We ran rev-vdW-DF2 on Sn₂Si₄C₅Ge in P3m1 (under biaxial strain of -2% in the (0001) plane) and found that its theoretical band gap Eg is 0.0 eV.
When AlYSe₃ in R3̄c is calculated with PBE0@PBE, the theoretical band gap Eg is 2.2 eV.
We ran DFT (PBE) on SrC₂-I and found that its theoretical band gap Eg is 1.7 eV.
We ran r2SCAN meta-GGA on PdPtFe₂ in Cmmm (under 6 GPa pressure) and found that its theoretical band gap Eg is 0.0 eV.
When Ti₂ZrPb₃O₉ in P4mm is calculated with HSE06 hybrid DFT, the theoretical band gap Eg is 2.9 eV.
We ran r2SCAN meta-GGA on Al₂YLaO₆ in I4̄2m and found that its theoretical band gap Eg is 4.2 eV.
In experiments on PbTe (Fm-3m), the band gap is 0.3 eV (approximate). When rock-salt PbTe in Fm-3m is calculated with PBEsol0, the theoretical band gap Eg is 1.5 eV.
We ran HSE06@PBE on WMoSe2Te2 in P-6m2 and found that its theoretical band gap Eg is 1.0 eV.
Measurements on S (orthorhombic, Fddd) find a band gap of 2.6 eV. We ran HSE06 hybrid DFT on S in P3₁21 and found that its theoretical band gap Eg is 3.5 eV.
When WVNa₆O₈ in P2 is calculated with HSE06 hybrid DFT, the theoretical band gap Eg is 2.5 eV.
We ran DFT (PBE) on a sheet of Bi2SSeTe and found that its theoretical band gap Eg is 1.2 eV.
We ran SCAN on Co₆NbTi in P4/mmm (+2% uniaxial strain parallel to [001]) and found that its theoretical band gap Eg is 0.0 eV.
When PtTi₃S₈ in R3̄m is calculated with GLLB-SC, the theoretical band gap Eg is 0.6 eV.
When ScBN2 in Pmmn (on the lattice of AlBN2) is calculated with DFT-LDA, the theoretical band gap Eg is 0.2 eV.
We ran DFT (PBEsol) on TiSiC₂ in P6₃mc and found that its theoretical band gap Eg is 1.0 eV.
We ran HSEsol on CSi₂O₆ in C222 and found that its theoretical band gap Eg is 7.7 eV.